First-principles data

Y4InSeS2 in I-4m2 / PBEsol / bulk elastic modulus: 80 GPa
FeZn$_{2}$ in I4$_{1}$/amd / MACE-MPA-0 (machine-learned potential) / bulk elastic modulus: 112 GPa
ordered HgSe$_{0.2}$Te$_{0.8}$ in I$\bar{4}$ / PET-MAD-S 1.6 (machine-learned potential) / bulk elastic modulus: 40 GPa
CoPtNi$_{2}$ in I4/mmm / EAM (force field) / bulk elastic modulus: 204 GPa
Au$_{4}$SiO$_{4}$ in P4$_{2}$/n / SevenNet-l3i5+D3(BJ) (machine-learned potential) (remark: doubtful: it relaxed to a cell whose proportions differ from the given one's by over 8%) / bulk elastic modulus: 111 GPa
Ti$_{3}$Ru$_{3}$IrPt$_{2}$Sn$_{3}$ in Imm2 / r²SCAN / bulk elastic modulus: 214 GPa
ordered In$_{0.6}$Al$_{0.4}$P$_{0.4}$As$_{0.6}$ in Imm2 / PBEsol / bulk elastic modulus: 67 GPa
Ti8C4NO3 in R-3m / HSE06 / bulk elastic modulus: 259 GPa
MnCo5Ga6 in Immm / PBEsol / bulk elastic modulus: 159 GPa
ordered Mg$_{0.5}$Hg$_{0.5}$Se$_{0.75}$S$_{0.25}$ in Pm / PBEsol / bulk elastic modulus: 51 GPa
Ni$_{6}$Zn$_{2}$Ge in P$\bar{6}$2m / PET-OMat-S (machine-learned potential) / bulk elastic modulus: 166 GPa
Mg$_{4}$IrCu$_{2}$ in R$\bar{3}$m / PBEsol / bulk elastic modulus: 74 GPa
LaSc$_{2}$In$_{3}$ in P4/mmm / PBEsol / bulk elastic modulus: 65 GPa
La$_{5}$TlSe$_{3}$S in Cm / PET-MAD-S 1.6 (machine-learned potential) / bulk elastic modulus: 67 GPa
CaSn$_{2}$Te$_{3}$ in Immm / PBEsol / bulk elastic modulus: 45 GPa
Hf$_{5}$MnRh$_{4}$ in P4/mmm / MACE-MPA-0 (machine-learned potential) / bulk elastic modulus: 161 GPa
Ga4Al2PAs5 in R3 / PET-OMat-S (machine-learned potential) / bulk elastic modulus: 63 GPa
Sc$_{3}$Cu$_{2}$Ga$_{9}$ in Immm / PBEsol / bulk elastic modulus: 94 GPa
Fe$_{2}$CoNi$_{5}$ in Cmmm / r²SCAN / bulk elastic modulus: 212 GPa
HfGeO$_{4}$ in I4$_{1}$/amd / PBEsol / bulk elastic modulus: 217 GPa; vs experimental value: HfGeO4 (I41/a): bulk modulus = 242 GPa
Ta$_{5}$Rh$_{4}$Pd in P4/mmm / PBEsol / bulk elastic modulus: 252 GPa
NiIrCu$_{12}$ in P$\bar{1}$ / MACE-MPA-0 (machine-learned potential) / bulk elastic modulus: 146 GPa
Sc$_{5}$PtNi$_{4}$ in P4/mmm / PBEsol / bulk elastic modulus: 124 GPa
Ca$_{2}$BiSbO$_{7}$ in Imma / SevenNet-0 (machine-learned potential) / bulk elastic modulus: 117 GPa